Calculated properties

At the PBEsol level, tetragonal ScInSe<sub>3</sub> (I-4m2) shows a lattice constant a of 3.869 Å, a lattice constant c of 17.24 Å, a density of 5.105 g/cm³, a mean distance to the nearest neighbour of 2.606 Å, a shortest distance from In to its first shell of neighbours of 2.546 Å and a longest distance from In to its first shell of neighbours of 2.546 Å.
According to PBEsol, monoclinic Fe<sub>5</sub>Co<sub>2</sub>MnPtNi (Pm) (remark: doubtful) has a density of states within about 0.2 eV of the Fermi level of 0.906 states/eV per atom.
At the HSE06 level, a freestanding sheet of Al<sub>2</sub>SeS (biaxial strain ε<sub>∥</sub> = +3%) shows an ionization energy of 6.4 eV.
According to HSE06, O1-NiO2 (P-3m1) (-0.75% biaxial strain in the (0001) plane) has a calculated band gap of 2.4 eV.